Calculated properties

[r2SCAN with semicore states] a-InGaZnO₄ obtained at a quenching rate of 3 K ps⁻¹, O atom (bonded to 1 In, 1 Ga and 1 Zn at 1.78 to 2.11 Å), non-defective cell, melt-quench realization 8 (remark: such values missed their lab check; a learned potential made the glass): oxygen-17 quadrupolar coupling C_Q = -4.72 MHz